Simulation summary

Crystal & Case & Functional & Remark & Monolayer thickness d between the uppermost atoms of the uncoated substrate and of the molecules, neglecting H [angstrom] \\
\hline
clean Pd(111) single-crystal surface & ordered monolayer of the phosphonic acid C10H6F17O3P (R-PO(OH)2 → RPO3H* + ½ H2, R = 1H,1H,2H,2H-perfluorodecyl), 3.81 molecules per nm², 1 per cell & rev-vdW-DF2 & this kind of calculation missed its lab check; r2SCAN+rVV10's magnetism here may be an artefact & 15.4 \\
clean Pt(111) single-crystal surface & ordered monolayer of the carboxylic acid C19H38O2 (R-COOH → RCOO* + ½ H2, R = octadecyl), 4.28 molecules per nm², 2 per cell & rev-vdW-DF2 & this kind of calculation missed its lab check & 19.7 \\
bare tetragonal SrTiO3(001), TiO2-ended & ordered monolayer of the amine C6H7N (R-NH2 → RNH2*, R = phenyl), 4.95 molecules per nm², 3 per cell & rev-vdW-DF2 & this kind of calculation missed its lab check; not every molecule is bonded to the surface & 5.9 \\
clean Re(0001) single-crystal surface & ordered monolayer of the carboxylic acid C9H18O2 (R-COOH → RCOO* + ½ H2, R = octyl), 3.81 molecules per nm², 1 per cell & rev-vdW-DF2 & this kind of calculation missed its lab check & 9.4 \\
bare WC(0001), ending in W & ordered monolayer of the thiol C10H5F17S (R-SH → RS* + ½ H2, R = 1H,1H,2H,2H-perfluorodecyl), 2.73 molecules per nm², 1 per cell & rev-vdW-DF2 & this kind of calculation missed its lab check & 11.7 \\
bare Cu(110) & ordered monolayer of the carboxylic acid C5H10O2 (R-COOH → RCOO* + ½ H2, R = butyl), 4.46 molecules per nm², 2 per cell & rev-vdW-DF2 & this kind of calculation missed its lab check & 6.7 \\
hydroxylated rutile SnO2(110), with 4.7 terminal OH and 4.7 bridging OH per nm² & ordered monolayer of the aminosilane C16H37NSi (O-H* + R-SiMe2(NMe2) → O-SiMe2R* + HNMe2, R = dodecyl), 3.11 molecules per nm², 2 per cell & rev-vdW-DF2 & this kind of calculation missed its lab check; sensitive to the slab's thickness & 11.3 \\
pristine MgO(100) & ordered monolayer of C6H6O (R-OH → RO* + H*, R = phenyl, H* on a surface anion), 3.25 molecules per nm², 2 per cell & rev-vdW-DF2 & this kind of calculation missed its lab check; protons moved, so the layer isn't quite the equation's product & 4.4 \\
clean anatase TiO$_{2}$(101) surface & ordered monolayer of the sulfonic acid C4H10O3S (R-SO3H → RSO3* + H*, R = butyl, H* on a surface anion), 2.58 molecules per nm², 1 per cell & rev-vdW-DF2 & this kind of calculation missed its lab check & 4.2 \\
hydroxylated (1$\bar{1}$02) surface of α-Al$_{2}$O$_{3}$, with 4.1 terminal and 4.1 bridging OH per square nanometre & ordered monolayer of the silanetriol C12H28O3Si (O-H* + R-Si(OH)3 → O-Si(OH)2R* + H2O, R = dodecyl), 4.11 molecules per nm², 1 per cell & rev-vdW-DF2 & this kind of calculation missed its lab check; the silanes aren't cross-linked; protons moved, so the layer isn't quite the equation's product & 13.0 \\
pristine GaN(10$\bar{1}$0) & ordered monolayer of the phosphonic acid C11H25O3P (R-PO(OH)2 → RPO3H* + H*, R = undecyl, H* on a surface anion), 4.06 molecules per nm², 2 per cell & rev-vdW-DF2 & this kind of calculation missed its lab check; protons moved, so the layer isn't quite the equation's product & 13.4 \\
clean Ni(111) single-crystal surface & ordered monolayer of the amine C18H39N (R-NH2 → RNH2*, R = octadecyl), 4.81 molecules per nm², 1 per cell & rev-vdW-DF2 & this kind of calculation missed its lab check & 21.2 \\
clean Ag(111) single-crystal surface & ordered monolayer of the carboxylic acid C12H25NO2 (R-COOH → RCOO* + ½ H2, R = 11-aminoundecyl), 5.56 molecules per nm², 2 per cell & rev-vdW-DF2 & this kind of calculation missed its lab check & 16.2 \\
clean Au(111) single-crystal surface & ordered monolayer of the alcohol C8H18O (R-OH → RO* + ½ H2, R = octyl), 4.58 molecules per nm², 1 per cell & rev-vdW-DF2 & this kind of calculation missed its lab check; without the herringbone reconstruction & 9.5 \\
pristine AlN(10$\bar{1}$0) & ordered monolayer of the amine C6H7N (R-NH2 → RNH2*, R = phenyl), 3.24 molecules per nm², 1 per cell & rev-vdW-DF2 & this kind of calculation missed its lab check; protons moved, so the layer isn't quite the equation's product & 4.2 \\
clean Ta(110) single-crystal surface & ordered monolayer of the alkyne C12H5F17 (R-C≡CH → RCC* + ½ H2, R = 1H,1H,2H,2H-perfluorodecyl), 2.61 molecules per nm², 1 per cell & rev-vdW-DF2 & this kind of calculation missed its lab check & 11.6 \\